DFT results

crystal & space group & case & theory & remark & result \\
\hline
L12 Cu3Au & - & dilute solid solution of zirconium & DFT (r2SCAN) & it replaces Cu & solution energy E_sol at solute saturation 1.83 eV; volume change of the host lattice 11.9 Å³ per solute atom \\
Er2Ni2Al & #71 & dilute solid solution of silicon & DFT (r2SCAN) & it replaces Al & solution energy E_sol at solute saturation 0.09 eV; volume change of the host lattice -5.0 Å³ per solute atom \\
hexagonal ditantalum nitride & #162 & dilute lanthanum on the tantalum site (LaTa) & DFT (r2SCAN) & - & solution energy E_sol at solute saturation 3.15 eV; volume change of the host lattice 12.1 Å³ per solute atom \\
PtTe & R-3m & dilute Si solute & r2SCAN+rVV10 & it replaces Te & solution energy E_sol at solute saturation 1.58 eV; volume change of the host lattice -1.7 Å³ per solute atom \\
V3Au2 & #139 & dilute solid solution of silicon & DFT (r2SCAN) & it replaces V & solution energy E_sol at solute saturation 0.98 eV; volume change of the host lattice 1.0 Å³ per solute atom \\
cubic antiperovskite manganese copper nitride & - & dilute solid solution of silicon & DFT (r2SCAN) & it replaces Cu & solution energy E_sol at solute saturation 1.65 eV; volume change of the host lattice 1.8 Å³ per solute atom; magnetic moment m of the solute -0.2 μB \\
YNi2Si & #62 & dilute solid solution of gallium & DFT (r2SCAN) & it replaces Si & solution energy E_sol at solute saturation 0.07 eV; volume change of the host lattice 3.2 Å³ per solute atom \\
Y2C3 & I-43d & dilute Al solute & DFT (r2SCAN) & it replaces Y & solution energy E_sol at solute saturation 2.69 eV; volume change of the host lattice 2.2 Å³ per solute atom \\